Pr3ErO6 in R-3 was studied in r²SCAN (remark: 4f moments left out), where its magnetic moment equals 0.00 μB per atom.
Within r²SCAN, Ba3SnS5 in P4/ncc is found to have a ΔEf of -1.83 eV/atom.
Within r²SCAN, YAl(BO3)2 in Ibam is found to have a ρ of 3.59 g/cm³, an energy relative to the most stable decomposition products of 73 meV/atom and a cohesive energy of 6.82 eV/atom.
Within r2SCAN+rVV10, SrMgSn2O6 in R-3 is found to have a V/N of 12.9 Å³/atom.
Zn2AlO2(BO3) in Pbam was studied in r²SCAN, where its computed band gap equals 3.85 eV.
the KCaBiF6 (010) surface in Cmcm was studied in r²SCAN, where its VBM depth below vacuum equals 6.96 eV.
the Ta2V3B12 (001) surface in C2/m was studied in r²SCAN, where its specific surface energy equals 1.05 J m⁻².
Within r2SCAN+rVV10, Cu4TiTe4 in P-43m is found to have a computed band gap of 1.16 eV.
Cs4Zr12C9O6 in P-3 (compare: mixture) was studied in DFT-LDA, where its LDA equilibrium volume equals 24.16 Å³/atom and its LDA-calculated formation enthalpy ΔHf at 0 K equals -1.616 eV/atom.
the CeSi (210) surface in Pnma was studied in r²SCAN, where its ΔE_H* (r2SCAN) equals -0.45 eV, its ΔE_N* (r2SCAN) equals -2.20 eV and its E_ads(H) − E_ads(N) (r2SCAN) equals 1.75 eV.
Within HSE, Cu3ZnInSnO6 in C2 is found to have a computed band gap of 1.83 eV.
Within RPBE, the Pd5Cd (001) surface in C2/m is found to have an adsorption energy of atomic hydrogen at the GGA-RPBE level of -0.46 eV, an adsorption energy of atomic sulfur at the GGA-RPBE level of -1.41 eV and a DFT-RPBE ΔΔE_ads(H − S) of 0.95 eV.
Within r2SCAN+rVV10, the LaGaSb2 (041) surface in C2221 is found to have a specific surface energy of 0.85 J m⁻².
LiAlNb2Se4Cl3 in R3 was studied in optB86b-vdW, where its ΔEf equals -1.29 eV/atom.
La7Gd9Si8O40 in P1 was studied in r²SCAN, where its shear elastic modulus equals 58 GPa and its Young's modulus (Y) equals 152 GPa.
Within HSE, Tl2VF7 in Fd-3m is found to have a computed band gap of 2.10 eV.